crystal  space group  system  functional  density of states within about 0.4 eV of the Fermi level [states/eV per atom]
Mg4Hg2STe5  P3m1, #156  2 GPa  PBEsol  0.297